DFT results

CsGdMnSe3 (Cmcm), substitutional iodine on the selenium site (I_Se) (next to 2 Mn), 1 in 18 by PET-OMat-S (machine-learned potential) (remark: not the ground state) → energy of substitution 0.92 eV
D022 titanium trialuminide, substitutional palladium on the aluminum site (Pd_Al) (site 2 of 2), 1 in 27 by PBEsol → energy of substitution -0.25 eV
D0c AlPt3, substitutional cobalt on the aluminum site (Co_Al), 1 in 8 by PBEsol → energy of substitution 3.18 eV
LaMgRhSi2 (I-4m2), substitutional bismuth on the silicon site (Bi_Si), 1 in 10 by optB86b-vdW (remark: doubtful: it includes the strain energy of another functional's geometry) → energy of substitution 0.76 eV